DFT results

Task: estimate the HSE06 on r2SCAN geometries result for an O atom (bonded to 4 In; 2.76 Å from the defect) at interstitial H (charge +1; as a hydroxyl; nearest metals Zn at 2.3 Å, Zn at 2.3 Å, In at 2.5 Å, In at 2.6 Å and In at 2.7 Å) in amorphous InZnO_x (In/Zn = 5/1) (remark: such values missed their lab check; a learned potential made the glass; the sign means little, as η is near 1).
Answer: electric quadrupole coupling constant C_Q of the O-17 nucleus -2.68 MHz